First-principles data

Ga2CrS4 (C2/m) by HSE06 hybrid DFT => computed bandgap energy 0.9 eV
BeCu3P2 (P-4m2) by r2SCAN meta-GGA => mean atomic volume 13 Å³ per atom